DFT results

* BiSe3Sn (P21/m, #11): MS1 computed energy band gap 0.00 eV
* MnTa2W(100) (Pmma, #51), 8.9 Å film: PBEsol computed energy band gap 0.00 eV
* Al2Au8Mg(110) (C2/m, #12), 7.7 Å film: HSE06 computed energy band gap 0.00 eV
* Ti2Au2C (R-3m), (10-11) surface, 7.9 Å film: AM05 computed energy band gap 0.00 eV
* In4Se3S (P2/m), sheet, 1 layer: LDA computed energy band gap 1.44 eV
* Ba5O2Sb2 (C2/m, #12): DD-r2SCANH computed energy band gap 1.82 eV
* C5TiZr4(110) (I4/mmm, #139), 9.2 Å film: HISS computed energy band gap 0.00 eV
* AsBaHMg (P4/nmm, #129): r2SCAN+D3(BJ) computed energy band gap 1.71 eV
* AlAsInSb(11-20) (P3m1, #156), 4.3 Å film: HSE06 computed energy band gap 2.30 eV
* CHf2 (Fd-3m, #227): r2SCAN+SOC computed energy band gap 0.00 eV
* Al4GaInY2 (P4/mmm, #123): MS-B86bl computed energy band gap 0.00 eV
* Ag5Pt2(100) (C2/m, #12), 8.9 Å film: r2SCAN computed energy band gap 0.00 eV
* CoMoP(100) (Pnma, #62), 5.7 Å film: HISS computed energy band gap 0.00 eV
* BaP2Zr(11-20) (R-3m, #166), 7.8 Å film: r2SCAN computed energy band gap 0.55 eV
* Ag3Al2Au8(010) (Cmmm, #65), 14.9 Å film: HSE06 computed energy band gap 0.00 eV
* Y3Au4Ga2 (C2/m): LDA computed energy band gap 0.00 eV
* AuNb10Pt (P-1, #2): HSE06 computed energy band gap 0.00 eV
* Al4As2InSb3 (Cm, #8): HSE12 computed energy band gap 1.68 eV
* Se6Sn2Ta (C2/m, #12): LDA computed energy band gap 0.00 eV
* GeTaTi(001) (I4/mmm, #139), 7.1 Å film: HSE06 computed energy band gap 0.00 eV
* BaSn2Te3(010) (P-1, #2), 14.0 Å film: PBEsol computed energy band gap 0.84 eV
* PdPt5W2 (C222, #21): HSE06 computed energy band gap 0.00 eV
* Ag2Se2SiTe (Imm2, #44): HSE06 computed energy band gap 0.99 eV
* Cs4Rb4SeTe3 (I4mm, #107): HSE06 computed energy band gap 2.60 eV
* Br3CsNi(11-20) (P63/mmc, #194), 11.1 Å film: PBEsol+DMFT computed energy band gap 4.38 eV
* Ba8La (I4/mmm), (100) surface, 12.6 Å film: r2SCAN computed energy band gap 0.00 eV
* O8SrV3(100) (C2/m, #12), 4.3 Å film: HSE06 (remark: doubtful: differences from other cells or methods may come from unequal k-meshes, smearings or other settings) computed energy band gap 1.71 eV
* CuNi5(11-20) (P-6m2, #187), 7.4 Å film: r2SCAN computed energy band gap 0.00 eV
* BiGaO3(11-20) (R-3, #148), 10.3 Å film: HISS computed energy band gap 4.50 eV
* AuRu4Sc5(110) (P4/mmm, #123), 6.8 Å film: HSE06 computed energy band gap 0.00 eV
* Fe3Pt2 (I4/mmm), (101) surface, 7.9 Å film: TM computed energy band gap 0.00 eV
* HfIr2Sc2(11-20) (P-3m1, #164), 6.7 Å film: r2SCAN+SOC computed energy band gap 0.00 eV